* NiAs-type BaO (P63/mmc), -3% biaxial strain in the (10-10) plane, other dimensions held: HSE theoretical bandgap energy 3.8 eV [experiment: unstrained BaO (phase not stated): band gap = 3.98 eV (2 K, direct, at X)]
* monoclinic Ta$_{2}$O$_{5}$ (tantalum pentoxide) (#12), +0.8% strain applied along the [001] axis: evGW@r²SCAN theoretical bandgap energy 6.0 eV [experiment: unstrained Ta2O5 (phase not stated): band gap = 4.0 eV]
* orthorhombic CoGa$_{2}$O$_{6}$ (cobalt gallium oxide) (#58), spin-restricted: HSEsol theoretical bandgap energy 0.0 eV
* ZrBi2Sb (Cmc21): HSE theoretical bandgap energy 0.0 eV
* hexagonal SrZnSi (strontium zinc silicide) (#187): HISS theoretical bandgap energy 0.0 eV
* rhombohedral TiNBr (titanium nitride bromide) (#166): evGW0@r²SCAN theoretical bandgap energy 1.9 eV
* LaPtIn4Ga2 (P4/mmm), +1.5% biaxial strain in the (001) plane: r²SCAN-L theoretical bandgap energy 0.0 eV
* monoclinic AgHSe (#9): r²SCAN (remark: doubtful: it relaxed to a cell whose proportions differ from the given one's by over 8%) theoretical bandgap energy 0.7 eV
* monoclinic OsTe$_{2}$Br$_{12}$ (#12): HSE theoretical bandgap energy 1.1 eV
* monoclinic ordered PtS$_{1.25}$Te$_{0.75}$ (#6): HSE06+D3(BJ) theoretical bandgap energy 0.0 eV
* Nb5Ni2 (I4/mmm), on the lattice of Nb5Pd2: HSEsol theoretical bandgap energy 0.0 eV
* Au2Ag2Sn3 (Amm2), on the lattice of Ni2Ag2Sn3: HSE03 theoretical bandgap energy 0.0 eV
* tetragonal Gd$_{3}$S$_{2}$F$_{4}$ (#139), +1.5% strain applied along the [001] axis: GGA-PBEsol theoretical bandgap energy 0.0 eV
* Hg2Cd3Se4Te (Imm2), +1% biaxial strain in the (100) plane: HSE theoretical bandgap energy 0.6 eV
* Ag3AuCd2O8 (P-1), -3.6% biaxial strain in the (010) plane, other dimensions held: GGA-PBEsol theoretical bandgap energy 0.9 eV
* rhombohedral intermetallic Sc$_{4}$Ir$_{2}$Zn (#166): optB88-vdW theoretical bandgap energy 0.0 eV
* tetragonal Al$_{2}$GeSe (#122), -2.4% biaxial strain parallel to (001): DD-r²SCANH theoretical bandgap energy 1.7 eV
* triclinic Cu$_{2}$CdSnS$_{2}$Se$_{2}$ (#1): HSE theoretical bandgap energy 0.9 eV
* tetragonal Ag$_{3}$Be$_{2}$F$_{7}$ (silver beryllium fluoride) (#139), at 16 GPa: BEEF-vdW theoretical bandgap energy 0.7 eV
* trigonal InGa$_{2}$Al$_{3}$N$_{6}$ (indium gallium aluminum nitride) (#156), -0.75% biaxial strain parallel to (0001): PBE0@PBE theoretical bandgap energy 3.0 eV
* La3AuN3 (P4/mmm): HSE theoretical bandgap energy 0.0 eV
* tetragonal Pr$_{2}$Zr$_{2}$O$_{5}$S$_{2}$ (#139), at 2.5 GPa: GGA-PBEsol theoretical bandgap energy 0.0 eV
* orthorhombic Na$_{3}$PuO$_{4}$ (sodium plutonium oxide) (#69), +2.4% biaxial strain parallel to (001): GGA-PBEsol (remark: doubtful) theoretical bandgap energy 0.0 eV
* MoRu8 (I4/mmm), on the lattice of MoNi8: GGA-PBEsol theoretical bandgap energy 0.0 eV
* trigonal Ga$_{2}$Al$_{4}$P$_{3}$As$_{3}$ (#156): r²SCANh theoretical bandgap energy 2.0 eV
* Ti3PbO (Cmcm), on the lattice of Zr3PbO: AM05 theoretical bandgap energy 0.0 eV
* orthorhombic Na$_{2}$AlF$_{5}$ (sodium aluminum fluoride) (#71): HSE theoretical bandgap energy 8.7 eV
* Cd4SSeTe2 (Fmm2, no. 42): GGA-PBEsol theoretical bandgap energy 0.4 eV
* orthorhombic Ca$_{2}$CdPBi (#36), -0.75% strain applied along the [100] axis: GW (G0W0 from r²SCAN) theoretical bandgap energy 1.0 eV
* CdMnSe2 (Cm), +1.6% biaxial strain in the (001) plane: PBE0 theoretical bandgap energy 2.7 eV
* trigonal LaCu$_{3}$As$_{2}$ (lanthanum copper arsenide) (#164): OFR2 theoretical bandgap energy 0.0 eV
* hexagonal intermetallic PtNi$_{7}$ (#187), in the CoNi$_{7}$ lattice: LDA theoretical bandgap energy 0.0 eV